First-principles data

La3Au3Zn8 [C2/m]; r²SCAN; Fermi-level density of states: 0.48 per eV per atom
PuBi₂ [Cmcm]; r2SCAN+rVV10; Fermi-level density of states: 0.88 per eV per atom
LaCu₂Al₄ [Pnma]; r²SCAN; Fermi-level density of states: 0.27 per eV per atom
ZrNiZn [P6̄2m]; r²SCAN; Fermi-level density of states: 0.65 per eV per atom
Y₁₃Ru₂ [P1̄]; r²SCAN; Fermi-level density of states: 0.90 per eV per atom
BaScGa [P4/nmm]; r²SCAN; Fermi-level density of states: 0.16 per eV per atom
Hf2NiIr5 [Pbam]; r²SCAN; Fermi-level density of states: 0.56 per eV per atom
Ca₈NiIn₂ [C2/m]; r²SCAN; Fermi-level density of states: 0.65 per eV per atom